Calculated properties

When a neutral palladium antisite on the nickel site (Pd_Ni) in IrPdNi2Si2 (iridium palladium nickel silicide) (P4mm, no. 99) (24-atom supercell, elemental reference states) is calculated with PET-OMat-S (machine-learned potential), the formation energy is 0.47 eV.
When a neutral missing antimony atom (v_Sb) (site 2 of 3) in As1 B6 P2 Sb3 (P3m1, no. 156) (48-atom supercell, elemental reference states) is calculated with LDA (remark: doubtful: it includes the strain energy of another functional's geometry), the formation energy is 4.72 eV.
When a neutral missing oxygen atom (v_O) (4-fold site) in Ba1 Co2 O8 P2 (R-3, no. 148) (52-atom supercell, elemental reference states) is calculated with PBEsol (remark: doubtful), the formation energy is 4.31 eV.
We ran SCAN on a neutral In vacancy (site 2 of 2) in InAl2Sb3 (Pm) (24-atom cell, from the pure elements) (remark: doubtful: it includes the strain energy of another functional's geometry) and found that its formation energy is 2.72 eV.
We ran r2SCAN on a neutral nickel antisite on the zirconium site (Ni_Zr) (6-fold site) in Zr10NiSnSb4 (zirconium nickel tin antimonide) (C2, no. 5) (32-atom supercell, elemental reference states) and found that its formation energy is 1.47 eV.
We ran PBEsol on a neutral missing aluminum atom (v_Al) (site 1 of 5) in Al5 As2 P1 Sb2 (R3m, no. 160) (40-atom supercell, elemental reference states) (remark: doubtful) and found that its formation energy is 2.79 eV.
We ran r2SCAN+SOC on a neutral missing gold atom (v_Au) (4-fold site) in La2AgAu3Sn4 intermetallic (P-4m2, no. 115) (30-atom supercell, elemental reference states) (remark: doubtful: it includes the strain energy of another functional's geometry) and found that its formation energy is 1.20 eV.
We ran MACE-MPA-0 (machine-learned potential) on a neutral missing indium atom (v_In) in Sc2InGaN4 (scandium indium gallium nitride) (Pmmm, no. 47) (32-atom supercell, elemental reference states) and found that its formation energy is 1.76 eV.
We ran vdW-DF-cx on a neutral missing magnesium atom (v_Mg) in MgIr2O6 (magnesium iridium oxide) (P42/mnm, no. 136) (36-atom supercell, elemental reference states) (remark: doubtful: it includes the strain energy of another functional's geometry) and found that its formation energy is 6.99 eV.
We ran r2SCAN+rVV10 on a neutral missing nickel atom (v_Ni) in Pd2NiSe4 (palladium nickel selenide) (Imma, no. 74) (28-atom supercell, elemental reference states) and found that its formation energy is 2.06 eV.
We ran TM on a neutral missing titanium atom (Va_Ti) (next to 4 C and 2 N) in C2 N2 Ti3 V1 (P4/mmm, no. 123) (32-atom supercell, elemental reference states) (remark: doubtful: it includes the strain energy of another functional's geometry) and found that its formation energy is 6.06 eV.
We ran r2SCAN on a neutral missing yttrium atom (v_Y) in Ca2YAg intermetallic (P4mm, no. 99) (32-atom supercell, elemental reference states) and found that its formation energy is 1.20 eV.
We ran r2SCAN+rVV10 on a neutral missing sulfur atom (v_S) (site 4 of 10) in NbTi2Mo2S10 (niobium titanium molybdenum sulfide) (Cm, no. 8) (30-atom supercell, elemental reference states) (remark: doubtful: it includes the strain energy of another functional's geometry) and found that its formation energy is 2.37 eV.
We ran PET-MAD-S 1.6 (machine-learned potential) on a neutral H interstitial in Rh (Fm-3m) (27-atom cell, from the pure elements) and found that its formation energy is 0.29 eV.
When a neutral O vacancy in NaCd2GaO4 (I-42m) (40-atom cell, from the pure elements) is calculated with PBEsol, the formation energy is 3.24 eV.
When a neutral Te-on-Ge antisite in Ca2SnGeTe4 (P2/m) (32-atom cell, from the pure elements) is calculated with r2SCAN, the formation energy is 1.40 eV.
When a neutral sulfur antisite on the selenium site (S_Se) (site 1 of 4) in Cd6 S1 Se4 Te1 (Cm, no. 8) (36-atom supercell, elemental reference states) is calculated with r2SCAN+SOC (remark: doubtful: it includes the strain energy of another functional's geometry), the formation energy is -0.10 eV.
When a neutral H interstitial in Sc6RuP2 (P31m) (27-atom cell, from the pure elements) is calculated with r2SCAN+D3(BJ)-ATM, the formation energy is -0.79 eV.
We ran r2SCAN+D4 on a neutral missing gallium atom (v_Ga) (next to 1 In and 3 Se) in Ga2 In1 Se2 Te1 (P3m1, no. 156) (48-atom supercell, elemental reference states) (remark: doubtful: it includes the strain energy of another functional's geometry) and found that its formation energy is 2.36 eV.
When a neutral gold antisite on the hafnium site (Au_Hf) in Hf3AuN (hafnium gold nitride) (Pm-3m, no. 221) (40-atom supercell, elemental reference states) is calculated with HSE06 (remark: doubtful: it includes the strain energy of another functional's geometry), the formation energy is 2.48 eV.
When a neutral Ta interstitial in RbTaP2O8 (C2/m) (36-atom cell, from the pure elements) is calculated with PBEsol, the formation energy is 4.80 eV.
When a neutral missing tungsten atom (v_W) (next to 6 Al, 4 Pt and 2 W) in WPtAl intermetallic (I-4m2, no. 119) (24-atom supercell, elemental reference states) is calculated with PBEsol, the formation energy is 1.24 eV.
When a neutral missing carbon atom (v_C) (next to 2 Nb, 3 Ta and 1 Ti) in Ta3Nb2TiC6 (tantalum niobium titanium carbide) (P-1, no. 2) (24-atom supercell, elemental reference states) is calculated with HSE06 (remark: doubtful: it includes the strain energy of another functional's geometry), the formation energy is 0.48 eV.
We ran r2SCAN on a neutral missing gallium atom (v_Ga) (8-fold site) in BaIn4Ga3 intermetallic (P4/mmm, no. 123) (32-atom supercell, elemental reference states) and found that its formation energy is 0.13 eV.
We ran r2SCAN+rVV10 on a neutral La vacancy in La2Ir3NiP4 (P-4m2) (40-atom cell, from the pure elements) (remark: doubtful: it includes the strain energy of another functional's geometry) and found that its formation energy is 5.37 eV.
When a neutral interstitial hydrogen atom (H_i) in La6 S1 Sn2 Te3 (P-1, no. 2) (36-atom supercell, elemental reference states) is calculated with HSE06 (remark: doubtful: it includes the strain energy of another functional's geometry), the formation energy is -0.27 eV.
When a neutral gallium antisite on the phosphorus site (Ga_P) (next to 3 B) in B3 Ga1 N2 P2 (Cm, no. 8) (32-atom supercell, elemental reference states) is calculated with r2SCAN+rVV10, the formation energy is 1.35 eV.
When a neutral Fe vacancy in Sr3Ag2Fe2O5S2 (I4/mmm) (28-atom cell, from the pure elements) is calculated with SOGGA (remark: not the ground state; doubtful: it includes the strain energy of another functional's geometry), the formation energy is 2.17 eV.
We ran PBEsol on a neutral missing silicon atom (v_Si) in Y3Si2 (yttrium silicide) (P4/mbm, no. 127) (Y-rich environment, 30 atoms per supercell) and found that its formation energy is 0.66 eV.
When a neutral missing copper atom (v_Cu) in DyFe4Cu3O12 (dysprosium iron copper oxide) (Im-3, no. 204) (40-atom supercell, elemental reference states) is calculated with r2SCAN (remark: doubtful: it includes the strain energy of another functional's geometry), the formation energy is 1.14 eV.
When a neutral Zn-on-Pd antisite (site 3 of 5) in ScPd14Zn (P4/mmm) (32-atom cell, from the pure elements) is calculated with SevenNet-0 (machine-learned potential), the formation energy is -1.14 eV.
When a neutral missing magnesium atom (v_Mg) (site 1 of 2) in Mg3Pd12Al intermetallic (P4/mmm, no. 123) (32-atom supercell, elemental reference states) is calculated with PET-OMat-S (machine-learned potential), the formation energy is 3.07 eV.